First-principles data

An H on metal at interstitial H (charge -1) in amorphous In-Ga mixed oxide with a molar In-to-Ga ratio of 1:2 was studied in LAK on r2SCAN geometries (remark: such values missed their lab check, which had only other elements; a learned potential made the glass; some sites include a lasting rearrangement of the glass; most sites probably have a lower form), where its average absolute value of C_Q(²H) across 8 sites equals 0.079 MHz, its lower end of the range of ²H C_Q magnitudes at 8 sites equals 0.058 MHz, its ²H C_Q magnitude (max. of 8 sites) equals 0.093 MHz and its standard deviation (1σ) of the magnitude of the ²H quadrupolar coupling constant C_Q over 8 sites equals 0.012 MHz.
Within RPBE at r2SCAN's lattice, a H–O defect pair ($\mathrm{H_{i}}$–$\mathrm{O_{i}}$) in HZO (HfZrO$_{4}$) (No. 7) (orthorhombic (polar), (001) planes occupied alternately by Hf and Zr, defect charge -1, O site with CN = 3, C1 local symmetry) (remark: further local modes may be missing) is found to have a H...O separation between the hydrogen of the defect and the closest acceptor it points towards of 1.574 Å and a d(O–H) at the defect of 0.996 Å.
atomic oxygen adsorbate on unpassivated GaP(110) (adsorbate density 0.80 nm^-2) was studied in HSE06-D3//r2SCAN+rVV10 (remark: the same calculation in r2SCAN+rVV10 missed its lab check; a bond of the surface opens), where its energy of adsorption, negative when adsorption is favorable equals -4.51 eV and its binding energy relative to ½ O$_{2}$ (negative = more stable than ½ O$_{2}$) equals -1.79 eV.
a Si dangling bond (backed by two Si and one O) near the interface of SiO2 on Si(001) (1.2 Å into the Si from interface 1, total charge 0, reaction: Si• + NH3 → Si-NH2 + H) was studied in r2SCAN meta-GGA (remark: one path at one site in one model; the released atom ends up bonded, not free; an end point may not be fully relaxed; more than one step, with one saddle converged; the path dips below its end; only H's modes are counted, with one too many at the saddle; not checked against measurements), where its ZPE correction to E$_{a}$,fwd with ordinary hydrogen (protium) equals 0.002 eV, its zero-point energy correction to the forward activation energy, with deuterium equals 0.001 eV, its ΔE$_{ZPE}$,rev (H) equals 0.154 eV, its zero-point energy correction to the reverse barrier for deuterium equals 0.109 eV, its ΔE$_{ZPE}$ (reaction, H) equals -0.152 eV and its difference in zero-point energy between products and reactants, with deuterium equals -0.107 eV.
gaseous HfCl4(NMe3) (name: tetrachloro(trimethylamine)hafnium) was studied in ωB97X-D3(BJ), where its shortest Hf–Cl bond length (central atom to ligand) equals 2.346 Å, its maximum centre-to-ligand Hf–Cl distance equals 2.356 Å, its distance between the hafnium and nitrogen atoms equals 2.451 Å, its minimum Cl-Hf-Cl angle equals 95 °, its largest ∠Cl–Hf–Cl equals 119 ° and its smallest angle subtended at hafnium by its chlorine and nitrogen neighbours equals 84 °.
Within r2SCAN+SOC + Boltzmann transport with a constant mean free path, Pd2As (Cmc21) (r2SCAN structure, axes a < c < b) (remark: not checked against measurements) is found to have a [ρ(B) − ρ(0)]/ρ(0) (orbital, B ⊥ J, mean of three axes, Bλ = 100 T nm) of 2.5 %, a [ρ(B) − ρ(0)]/ρ(0) (orbital, B ⊥ J, mean of three axes, Bλ = 1000 T nm) of 79 %, an orbital contribution to the longitudinal magnetoresistance at Bλ = 100 T nm, averaged over x, y and z of 1.1 % and an orbital contribution to the longitudinal magnetoresistance at Bλ = 1000 T nm, averaged over x, y and z of 21 %.
hcp Ru (10$\bar{1}$2)[1$\bar{2}$10] symmetric tilt grain boundary containing Ag (most stable site, solute coverage of 1 atom per 0.69 nm²) was studied in r2SCAN meta-GGA, where its solute-to-nearest-Ru distance for the Ag solute equals 2.61 Å, its Bader charge of the Ag solute equals -0.07 e and its Voronoi cell volume of the Ag solute equals 15.6 Å³.
Within r2SCAN meta-GGA, an O atom (bonded to 1 In and 3 Zn; 3.91 Å from the defect) at interstitial H (charge -1; as H on metal; nearest metals Zn at 1.8 Å, Zn at 1.9 Å, In at 2.1 Å, Zn at 2.9 Å and Zn at 3.0 Å) in amorphous In-Zn oxide (In:Zn = 1:3) (remark: not checked against measurements; a learned potential made the glass; usually not the lowest form at this charge; without the cell's charged background, about 0.2 eV higher per unit of positive charge; with the core hole its sign may differ) is found to have an initial-state O 1s core-level binding energy shift relative to the O average in the defect-free film of -0.12 eV and an initial-state ΔBE(O 1s) vs. the same atom without the defect of -0.07 eV.
the first intermediate in the aqueous cleavage of the B-O bond of B(OH)2-OSi(OH)3 (a cluster model of borosilicate glass) by water (helped by NH4⁺) (3 further explicit waters, etchant at 1 mol/L, associative path; at this point: adduct) was studied in ωB97M-V/SMD//B3LYP-D4, where its bond order (Wiberg) of the B–O linkage to the departing fragment equals 0.80, its net atomic charge of the boron centre from intrinsic atomic orbitals equals 0.89 e and its net atomic charge of the leaving O from IAO population analysis equals -0.90 e.
a freestanding HfO$_{2}$ membrane with (001) faces and 6 cation layers, derived from the polar oIII polymorph (Pca2_1) (polar axis [001], (1×2) surface cell of 52 Å² with 2 × (OH⁻ adsorbed on the P+ surface, H⁺ on the P− surface) and 2 In_Hf + 1 V_O, dopants at the slab center) was studied in r2SCAN+rVV10 (remark: not checked against measurements; sensitive to the arrangement of H; the k-mesh can miss a band edge), where its IP of the P+ surface equals 6.68 eV, its ionization potential of the negatively polarized surface equals 7.06 eV, its electron affinity (positive polarization face) equals 2.53 eV, its EA (negative polar face) equals 2.91 eV and its theoretical band gap E$_{g}$ (counting any surface states) equals 4.15 eV.
Within HSE06-D3(BJ)//r2SCAN+rVV10, the reaction N-SiH2(NEt2)* + NH2 → N-SiH(NEt2)* + NH3 (hydrogen abstraction by a radical; following N-H* + SiH2(NEt2)2 → N-SiH2(NEt2)* + HNEt2; the grafted Si is bonded to one NH of the surface) on β-Si3N4(0001) with 6.0 NH2 and 6.0 NH per nm² (1.50 nm² cell) (remark: not checked against measurements) is found to have a ΔE from infinitely separated reactants to infinitely separated products of -0.91 eV, an energy of the adsorbed products relative to the separated reactants, prior to desorption of -1.24 eV and an energy required to desorb the gaseous product of 0.33 eV.
The reaction Si-O + H2 → Si-H + H-O of one molecule with one Si-O bond in porous methylated silica glass (SiCOH) containing two CH3 groups per three Si (modeled by Si$_{27}$C$_{18}$O$_{45}$H$_{54}$) (at the saddle point for breaking a typical 1.61 Å bond between the Si under attack (4 O neighbors) and the leaving O (2 Si neighbors, bond angle 143°)) was studied in r2SCAN+rVV10 (remark: the glass is a bond-switching model), where its Bader charge on the attacked Si atom equals 3.22 e, its Bader charge on the leaving O atom equals -1.56 e, its Bader charge q of the attacking H from the incoming molecule equals -0.62 e and its Bader charge on the transferred H atom equals 0.59 e.
an isolated neutral Mg–Fe atom pair (vs. E$_{cm}$, classical scattering on the repulsive part of V(r), lowest state found) was studied in scalar-relativistic MP2 (remark: not checked against measurements; less sure, as one determinant describes the pair poorly), where its diffusion cross section at 100 eV equals 2.84 Å², its diffusion cross section at 300 eV equals 1.62 Å², its diffusion cross section at 1000 eV equals 0.750 Å² and its diffusion cross section at 3000 eV equals 0.345 Å².
the gas-phase reaction AlH2(CH3CH(CH3)O) → AlH2(CH3) + CH3CHO was studied in transition-state theory on PBE0-D3(BJ) with Lindemann falloff (remark: the same calculation in ωB97M-V missed its lab check on main-group rates; the saddle lies below the separated products), where its log10 of the first-order rate constant in s⁻¹ at 300 °C under 100 Pa of N$_{2}$ equals -0.7.
Within ωB97M-V/SMD//B3LYP-D4, the intermediate in the aqueous cleavage of the Ge-O bond of Ge(OH)3-OGe(OH)3 (a cluster model of GeO2) by F⁻ (3 further explicit waters, etchant at 1 mol/L, associative path; at this point: adduct) is found to have a bond order (Wiberg) of the Ge–O linkage to the departing fragment of 0.57, a net atomic charge of the germanium centre from intrinsic atomic orbitals of 1.76 e, a net atomic charge of the leaving O from IAO population analysis of -0.94 e and a new-bond Ge–F Wiberg index of 0.46.
N on O's site in HfO2 (P42/nmc) was studied in r2SCAN meta-GGA, where its Q$_{Bader}$(N), q = +5 equals 0.46 e, its Q$_{Bader}$(N), q = +4 equals 0.07 e, its Q$_{Bader}$(N), q = +3 equals -0.24 e, its Q$_{Bader}$(N), q = +2 equals -0.49 e, its Q$_{Bader}$(N), q = +1 equals -0.99 e and its Q$_{Bader}$(N), q = -1 equals -1.76 e.